DFT results

| formula | symmetry | system | theory | mean atomic volume [Å³ per atom] |
|---|---|---|---|---|
| ordered Al0.75In0.25N | I4/mmm, no. 139 | - | DFT (PBEsol) | 9.5 |
| TiVO4 | Pmmm | -1.5% biaxial strain in the (001) plane | DFT (PBE) | 10.1 |